BeHg2Te3 (space group P3m1), Bi substituting for Te (site 4 of 6), 1 in 24 / r²SCAN (remark: doubtful: the moment doesn't fit the electron count, so bands are partly filled on this k-mesh) / total magnetization of the cell 0.556 Bohr magnetons / largest atomic spin magnetic moment 0.082 Bohr magnetons
CuMnVO4 (space group Cmcm), Sn(V) defect, substitution level 1/4 / PBEsol (remark: not the ground state) / total magnetization of the cell 19 Bohr magnetons / largest atomic spin magnetic moment 3.602 Bohr magnetons
NbTi5C6 (space group P2/m), v(C)^{0} defect (site 1 of 4), 24-atom host supercell / HISS / electronic DOS in a window of about ±0.4 eV centered on the Fermi energy 0.200 states/eV per atom
ZrPtGa2 (space group Pnma) / MACE-MPA-0 (machine-learned potential) / volume per atom 16.9 A^3/atom
Sc4RuCu2Ga (space group R-3m), (10-10) surface, 6.6 Å film / HSE06 (remark: doubtful: it includes the strain energy of another functional's geometry) / specific surface energy 1.69 J/m^2
Ca2Pt3Cu (space group R-3m), Mn(Cu) defect, substitution level 1/4 / PBEsol+DMFT / largest lasting magnetic moment of any d shell in the paramagnetic regime 3.643 Bohr magnetons / max. d-shell μ_inst 3.775 Bohr magnetons
LaMn2Rh3 (space group P6/mmm) / r²SCAN / electronic DOS in a window of about ±0.4 eV centered on the Fermi energy 0.676 states/eV per atom / spin polarization near EF 10.74 % / largest atomic spin magnetic moment 3.753 Bohr magnetons
Hf3Zr2TiGe3 (space group Amm2) / PBEsol / volume per atom 18.7 A^3/atom